Formula  Functional  Remark  Result
P4/mmm TiAlN2(001) [rock salt (100)] on P63/mmc Ti2InN(10-10)  r2SCAN+rVV10  -  work per unit area to separate the interface into two free surfaces 1.54 J/m^2; minimum atom–atom distance between film and substrate 2.18 Å; contact potential difference Φ(TiAlN$_{2}$) − Φ(Ti$_{2}$InN) -2.24 eV
gallium phosphide (110) with an antimony trisulfide (100) overlayer  r2SCAN+rVV10  -  work per unit area to separate the interface into two free surfaces 0.369 J/m^2; minimum atom–atom distance between film and substrate 2.50 Å; interfacial dipole -0.621 eV
MgPSe$_{3}$ (0001) with a gold (111) overlayer  r2SCAN+rVV10  this method failed a lab check: work of separation  work per unit area to separate the interface into two free surfaces 0.472 J/m^2
BaPd (010) with a SrPd$_{2}$ (110) overlayer  r2SCAN+rVV10  -  work per unit area to separate the interface into two free surfaces 1.67 J/m^2; minimum atom–atom distance between film and substrate 2.71 Å; contact potential difference Φ(SrPd$_{2}$) − Φ(BaPd) 1.72 eV
tungsten carbide (10$\bar{1}$1) with an indium monotelluride (111) overlayer  r2SCAN+rVV10  -  work per unit area to separate the interface into two free surfaces 1.81 J/m^2; minimum atom–atom distance between film and substrate 2.68 Å; contact potential difference Φ(InTe) − Φ(WC) 0.783 eV
I-42m Cu2HgGeS4(110) on Fm-3m MgO(100)  r2SCAN+rVV10  -  work per unit area to separate the interface into two free surfaces 0.361 J/m^2; minimum atom–atom distance between film and substrate 1.96 Å; interfacial dipole 0.959 eV
AgScO$_{2}$ (0001) with a magnesium aluminate (111) overlayer  r2SCAN+rVV10  -  work per unit area to separate the interface into two free surfaces 3.37 J/m^2; minimum atom–atom distance between film and substrate 1.79 Å; interfacial dipole -0.0432 eV
F-43m BAs(100) on Fm-3m CaO(100)  r2SCAN+rVV10  -  work per unit area to separate the interface into two free surfaces 1.59 J/m^2; minimum atom–atom distance between film and substrate 1.48 Å; interfacial dipole 3.42 eV
I4/mmm NbGa3(101) on P63/mmc Hf3Al3C5(0001)  r2SCAN+rVV10  -  work per unit area to separate the interface into two free surfaces 2.58 J/m^2; minimum atom–atom distance between film and substrate 2.42 Å; contact potential difference Φ(NbGa$_{3}$) − Φ(Hf$_{3}$Al$_{3}$C$_{5}$) 1.25 eV
tungsten diselenide (0001) with a HfIr$_{3}$ (111) overlayer  r2SCAN+rVV10  this method failed a lab check: work of separation  work per unit area to separate the interface into two free surfaces 1.53 J/m^2
silicon (100) with a samarium oxysulfide (01$\bar{1}$1) overlayer, fit 3  r2SCAN+rVV10  -  work per unit area to separate the interface into two free surfaces 1.20 J/m^2; minimum atom–atom distance between film and substrate 1.72 Å; interfacial dipole -1.91 eV
tantalum pentoxide (100) with an aluminum nitride (11$\bar{2}$0) overlayer  r2SCAN+rVV10  -  work per unit area to separate the interface into two free surfaces 2.73 J/m^2; minimum atom–atom distance between film and substrate 1.81 Å; interfacial dipole -1.31 eV
Fm-3m Pd(100) on Cmc21 Bi2SiO5(110)  r2SCAN+rVV10  this method failed a lab check: work of separation  work per unit area to separate the interface into two free surfaces 1.25 J/m^2
hexagonal cadmium selenide (11$\bar{2}$0) with a TlErS$_{2}$ (0001) overlayer  r2SCAN+rVV10  -  work per unit area to separate the interface into two free surfaces 0.334 J/m^2; minimum atom–atom distance between film and substrate 3.03 Å; interfacial dipole -0.783 eV
YNi$_{2}$ (111) with a niobium digermanide (0001) overlayer  r2SCAN+rVV10  -  work per unit area to separate the interface into two free surfaces 3.20 J/m^2; minimum atom–atom distance between film and substrate 2.44 Å; contact potential difference Φ(NbGe$_{2}$) − Φ(YNi$_{2}$) 0.668 eV
P4mm BaTiO3(110) on F-43m CdTe(110)  r2SCAN+rVV10  -  work per unit area to separate the interface into two free surfaces 0.403 J/m^2; minimum atom–atom distance between film and substrate 2.20 Å
tantalum diboride (10$\bar{1}$1) with a TaRu (101) overlayer, fit 3  r2SCAN+rVV10  -  work per unit area to separate the interface into two free surfaces 3.80 J/m^2; minimum atom–atom distance between film and substrate 2.17 Å; contact potential difference Φ(TaRu) − Φ(TaB$_{2}$) 0.118 eV
Fe$_{3}$Al$_{2}$Si$_{4}$ (021) with a MgAg (100) overlayer  r2SCAN+rVV10  -  work per unit area to separate the interface into two free surfaces 2.29 J/m^2; minimum atom–atom distance between film and substrate 2.50 Å; contact potential difference Φ(MgAg) − Φ(Fe$_{3}$Al$_{2}$Si$_{4}$) -0.147 eV
RbTmS$_{2}$ (0001) with a PbTi$_{3}$O$_{7}$ (001) overlayer  r2SCAN+rVV10  -  work per unit area to separate the interface into two free surfaces 0.951 J/m^2; minimum atom–atom distance between film and substrate 2.71 Å; interfacial dipole 4.73 eV
hexagonal molybdenum ditelluride (0001) with a Ba$_{2}$PCl (01$\bar{1}$2) overlayer, fit 2  r2SCAN+rVV10  -  work per unit area to separate the interface into two free surfaces 0.366 J/m^2; minimum atom–atom distance between film and substrate 3.57 Å; interfacial dipole -2.21 eV
titanium nitride (100) with a titanium monosilicide (110) overlayer  r2SCAN+rVV10  -  work per unit area to separate the interface into two free surfaces 1.63 J/m^2; minimum atom–atom distance between film and substrate 2.02 Å; contact potential difference Φ(TiSi) − Φ(TiN) 1.24 eV
tin disulfide (0001) with a magnesium germanium phosphide (110) overlayer  r2SCAN+rVV10  -  work per unit area to separate the interface into two free surfaces 0.141 J/m^2; minimum atom–atom distance between film and substrate 2.15 Å; interfacial dipole -0.665 eV
4H silicon carbide (11$\bar{2}$0) with a potassium hexafluorosilicate (111) overlayer  r2SCAN+rVV10  -  work per unit area to separate the interface into two free surfaces 0.453 J/m^2; minimum atom–atom distance between film and substrate 1.67 Å; interfacial dipole -3.09 eV
tantalum diboride (10$\bar{1}$1) with a tungsten monoboride (001) overlayer, fit 2  r2SCAN+rVV10  -  work per unit area to separate the interface into two free surfaces 3.82 J/m^2; minimum atom–atom distance between film and substrate 1.76 Å; contact potential difference Φ(WB) − Φ(TaB$_{2}$) 0.222 eV